First-principles data

According to r2SCAN-D4/SMD//B3LYP-D4, the aqueous cleavage of the Hf-O bond of Hf(OH)3-OHf(OH)3 (a cluster model of HfO2) by HO2⁻ (keeping its O-O bond) (3 further explicit waters, etchant at 1 mol/L, a path on which the metal first binds the new group) (remark: this method missed its lab check; includes the metal's uptake of water; the metal may hold too few waters; forms with a further bridge, which can be much lower, were left out) has a Gibbs energy of the reactant complex relative to the separated reactants (25 °C) of -104.3 kJ/mol, a Gibbs energy of the first intermediate relative to the separated reactants (with the bond whole and a new group other than water on the metal, 25 °C) of -140.5 kJ/mol, a Gibbs energy of the second intermediate relative to the separated reactants (with the bond whole and a new group other than water on the metal, 25 °C) of -141.4 kJ/mol, a Gibbs energy of the third transition state relative to the separated reactants (Hf-O breaks, 25 °C) of -85.1 kJ/mol and a Gibbs energy of the product complex relative to the separated reactants (25 °C) of -96.3 kJ/mol.
At the r2SCAN-D4/SMD//B3LYP-D4 level, the Si–N bond-breaking reaction of Si(NHSiH3)2(OH)-NHSiH3 (a cluster representing silicon nitride) with HF and HCl in water (3 further explicit waters, etchant at 1 mol/L, its parts already together, associative path) (remark: this method missed its lab check) shows a Gibbs energy of the reactant complex relative to the separated reactants (25 °C) of -1.2 kJ/mol, a Gibbs energy of the first transition state relative to the separated reactants (Si-F forms and 2 H transfers, 25 °C) of 30.5 kJ/mol, a Gibbs energy of the first intermediate relative to the separated reactants (adduct, 25 °C) of -15.7 kJ/mol, a Gibbs energy of the second intermediate relative to the separated reactants (adduct, 25 °C) of -30.8 kJ/mol, a Gibbs energy of the third transition state relative to the separated reactants (Si-N breaks, 25 °C) of -24.3 kJ/mol and a Gibbs energy of the product complex relative to the separated reactants (25 °C) of -65.2 kJ/mol.
According to ωB97M-V/C-PCM//B3LYP-D4, the aqueous cleavage of the In-O bond of In(OH)2(H2O)-OIn(OH)2(H2O) (a cluster model of In2O3) by water (helped by NH3) (3 further explicit waters, etchant at 1 mol/L, hydrolysis) (remark: this method missed its lab check; includes the metal's uptake of water; the metal may hold too few waters; forms with a further bridge, which can be much lower, were left out) has a Gibbs energy of the reactant complex relative to the separated reactants (25 °C) of -69.6 kJ/mol, a Gibbs energy of the transition state relative to the separated reactants (In-O breaks, 25 °C) of -26.4 kJ/mol and a Gibbs energy of the product complex relative to the separated reactants (25 °C) of -29.7 kJ/mol.
According to r2SCAN-D4/SMD//B3LYP-D4, the two-HF pathway for Si–N cleavage of the silicon nitride model cluster SiF3-NHSiH3 in water (3 further explicit waters, etchant at 1 mol/L, its parts already together, associative path) (remark: this method missed its lab check) has a Gibbs energy of the reactant complex relative to the separated reactants (25 °C) of 21.3 kJ/mol, a Gibbs energy of the first transition state relative to the separated reactants (Si-F forms and H transfer, 25 °C) of 22.8 kJ/mol, a Gibbs energy of the first intermediate relative to the separated reactants (adduct, 25 °C) of 0.2 kJ/mol, a Gibbs energy of the second intermediate relative to the separated reactants (adduct, 25 °C) of -20.4 kJ/mol, a Gibbs energy of the third transition state relative to the separated reactants (Si-F forms and H transfer, 25 °C) of -14.0 kJ/mol and a Gibbs energy of the third intermediate relative to the separated reactants (adduct, 25 °C) of -71.7 kJ/mol.
At the PBE0-D3(BJ)/SMD//B3LYP-D4 level, the silicon nitride wet-etch step in which water, aided by NH3, cleaves the Si-N bond of the model cluster Si(NH2)2(OH)-NHSiH3 in aqueous solution (3 further explicit waters, etchant at 1 mol/L, associative path) (remark: this method missed its lab check) shows a Gibbs energy of the reactant complex relative to the separated reactants (25 °C) of 13.2 kJ/mol, a Gibbs energy of the first transition state relative to the separated reactants (Si-O forms and H transfer, 25 °C) of 50.9 kJ/mol, a Gibbs energy of the first intermediate relative to the separated reactants (adduct, 25 °C) of 47.5 kJ/mol, a Gibbs energy of the second intermediate relative to the separated reactants (adduct, 25 °C) of -2.6 kJ/mol, a Gibbs energy of the third transition state relative to the separated reactants (H transfer, 25 °C) of 33.0 kJ/mol and a Gibbs energy of the third intermediate relative to the separated reactants (adduct, 25 °C) of 34.6 kJ/mol.
According to LC-ωPBE-D3(BJ)/SMD//B3LYP-D4, the aqueous oxidation of the Si-Si bond of Si(OSiH3)(SiH3)(OH)-SiH3 (a cluster model of silicon with oxygen) by H2O2 (3 further explicit waters, etchant at 1 mol/L, multistep oxidation) (remark: this method missed its lab check) has a Gibbs energy of the reactant complex relative to the separated reactants (25 °C) of 23.5 kJ/mol, a Gibbs energy of the first transition state relative to the separated reactants (Si-O forms and 3 H transfers, 25 °C) of 77.6 kJ/mol, a Gibbs energy of the intermediate relative to the separated reactants (adduct, 25 °C) of 69.6 kJ/mol, a Gibbs energy of the second transition state relative to the separated reactants (Si-O forms, Si-Si breaks, O-O breaks and 3 H transfers, 25 °C) of 115.3 kJ/mol and a Gibbs energy of the product complex relative to the separated reactants (25 °C) of -516.9 kJ/mol.
At the ωB97M-V/C-PCM//B3LYP-D4 level, the aqueous cleavage of the In-O bond of In(OH)2(H2O)-OGa(OH)2(H2O) (a cluster model of an oxide of In, Ga, Zn or Sn, such as IGZO or ITO) by HF2⁻ (3 further explicit waters, etchant at 1 mol/L, a path on which the metal first binds the new group) (remark: this method missed its lab check; includes the metal's uptake of water; the metal may hold too few waters; forms with a further bridge, which can be much lower, were left out) shows a Gibbs energy of the reactant complex relative to the separated reactants (25 °C) of -77.1 kJ/mol, a Gibbs energy of the first transition state relative to the separated reactants (In-F forms and In-O breaks, 25 °C) of -52.8 kJ/mol, a Gibbs energy of the first intermediate relative to the separated reactants (with the bond whole and a new group other than water on the metal, 25 °C) of -99.2 kJ/mol, a Gibbs energy of the second transition state relative to the separated reactants (In-F forms, 25 °C) of -59.6 kJ/mol, a Gibbs energy of the second intermediate relative to the separated reactants (with the bond whole and a new group other than water on the metal, 25 °C) of -107.6 kJ/mol and a Gibbs energy of the third transition state relative to the separated reactants (In-O breaks, 25 °C) of -56.5 kJ/mol.
According to ωB97M-V/C-PCM//B3LYP-D4, aqueous-phase scission of the gallium–oxygen bond in Ga(OH)2(H2O)-OGa(OH)2(H2O) (a molecular model for Ga2O3) by the H2PO4⁻ ion (3 further explicit waters, etchant at 1 mol/L, a path on which the metal first binds the new group) (remark: this method missed its lab check; includes the metal's uptake of water; the metal may hold too few waters; forms with a further bridge, which can be much lower, were left out) has a Gibbs energy of the reactant complex relative to the separated reactants (25 °C) of -27.9 kJ/mol, a Gibbs energy of the first transition state relative to the separated reactants (Ga-O forms, 25 °C) of -16.6 kJ/mol, a Gibbs energy of the intermediate relative to the separated reactants (with the bond whole and a new group other than water on the metal, 25 °C) of -51.5 kJ/mol, a Gibbs energy of the second transition state relative to the separated reactants (Ga-O breaks, 25 °C) of -28.7 kJ/mol and a Gibbs energy of the product complex relative to the separated reactants (25 °C) of -28.6 kJ/mol.